DFT results

According to LDA, the (100) surface of CaScTiPt2 in I-4m2 (13.1 Å film) has a density of states within about 0.2 eV of the Fermi level of 1.050 states/eV per atom. According to r2SCAN+D3(BJ), a trigonal V2W(10-10) slab in P-3m1 (3.7 Å thick film) has a density of states within about 0.2 eV of the Fermi level of 1.173 states/eV per atom.